Computed values

optB86b-vdW on r²SCAN geometries gives Cr dissolved in Ta (P4_2/mnm, No. 136) (remark: the same calculation in r2SCAN missed its lab check) an equilibrium activation energy for diffusion by the interstitial mechanism, relative to its most stable site of 3.49 eV.